orthorhombic Ca2Si (space group Pnma), Si vacancy, in the growth that favours it most
functional: r²SCAN with HSE06 band edges
remark: further charges may be stable
formation energy with Fermi level at valence band top (charge +3): 0.21 eV
formation energy with Fermi level at valence band top (charge +2): -0.11 eV
formation energy with Fermi level at valence band top (charge +1): 0.30 eV
formation energy with Fermi level at valence band top (charge 0): 1.01 eV

ZrTiInN (space group P-3m1), (10-11) surface, ending in Zr over N
functional: r2SCAN
work function: 3.45 eV

AgFe2Mo3O12(0 0 1) slab (space group P-1, triclinic), outermost layer 2 O, subsurface O and FeO
functional: r²SCAN+U
moment within spheres of topmost atoms (Fe): 3.89 μB

quartz-type GeO2, F–Al complex (F_O–Al_Ge)
functional: PBE0
remark: Al_Ge–F_O(-2) is lower with its parts further apart
binding energy (positive if they attract) (Al_Ge(-1) + F_O(-1) → Al_Ge–F_O(-2)): -0.88 eV

KNaTe (space group Pnma, orthorhombic), K-site Ba, Δμ at the growth limit of lowest defect ΔHf
functional: r²SCAN+rVV10 with HSE06 band edges
remark: further charges may be stable
formation energy with Fermi level in mid gap: -0.47 eV

Fe5Si3 (space group Im-3m), (100) surface, ending in half a plane of Fe over FeSi3
functional: r2SCAN
tensile surface stress averaged over directions: 3.4 N/m

BaZn3V2O8(OH)2 (space group R-3m), F on O's site, site 18h at 0.16 0.84 0.56, in the growth that favours it most
functional: r²SCAN with HSE06 band edges
remark: further charges may be stable; By its imaginary polar vibration the perfect crystal would distort at 0 K, and these numbers are for the undistorted form
formation energy with Fermi level at valence band top (charge +1): -1.98 eV
formation energy with Fermi level at valence band top (charge 0): 1.36 eV

CaLaAgTe3 (space group P21/m, monoclinic), Te vacancy, site 2e, (x, y, z) = (0.75, 0.25, 1.0), μ limit with the lowest defect E_form
functional: r²SCAN+rVV10 with HSE06 band edges
remark: further charges may be stable
formation energy with Fermi level at valence band top (charge +2): 1.37 eV
formation energy with Fermi level at valence band top (charge +1): 1.83 eV
formation energy with Fermi level at valence band top (charge 0): 2.37 eV

ordered MoSe0.5S1.5 (space group P-6m2, hexagonal), S vacancy, 2g site at (0, 0, 0.31)
functional: r²SCAN+rVV10 with HSE06 band edges
zero phonon line (hole capture at charge -1): 0.88 eV
relaxation energy (hole capture at charge -1): 0.06 eV
emission peak if radiative (hole capture at charge -1): 0.82 eV
emission width at 300 K (hole capture at charge -1): 0.13 eV

Sr2P2S6(0 1 1) slab (space group P21/c, monoclinic), outermost layer SrS, subsurface 2 S, from the bulk band edges
functional: HSE06
electron affinity: 1.89 eV

TcP3 (space group Pnma, orthorhombic)
functional: r2SCAN
energy above hull: 0.0 meV/atom
cohesive energy: 4.63 eV/atom
density: 5.14 g/cm³

ordered In0.5Al0.5Sb(01-18) slab (space group R3m, rhombohedral), outermost layer InAlSb2, subsurface InAlSb2, from the bulk band edges
functional: HSE06
electron affinity: 3.75 eV

Ga2Ge2O7(0 1 0) slab (space group P21/c, monoclinic), outermost layer O, subsurface O and Ga, from the bulk band edges
functional: r2SCAN
ionization energy: 8.28 eV

Ni2ZrSb (space group P63/mmc, hexagonal), neutral Zr vacancy, Zr-rich growth conditions
functional: r2SCAN
unrelaxed formation energy: 4.10 eV
change of net moment: 0.0 μB

ordered Mg0.25Zn0.75Se (space group I-42m, tetragonal), Se-on-Zn antisite, Wyckoff 2b, (x, y, z) = (0, 0, 0.5)
functional: r²SCAN with HSE06 band edges
transition level above valence band (+2/+1): 0.31 eV
transition level below conduction band (+2/+1): 2.37 eV
transition level above valence band (+1/0): 0.73 eV
transition level below conduction band (+1/0): 1.95 eV
transition level above valence band (0/-1): 1.85 eV
transition level below conduction band (0/-1): 0.82 eV

Al2BiSb (space group I-42d, tetragonal), Al vacancy, Δμ at the growth limit of lowest defect ΔHf
functional: r²SCAN+rVV10 with HSE06 band edges
remark: further charges may be stable
formation energy with Fermi level in mid gap: 1.99 eV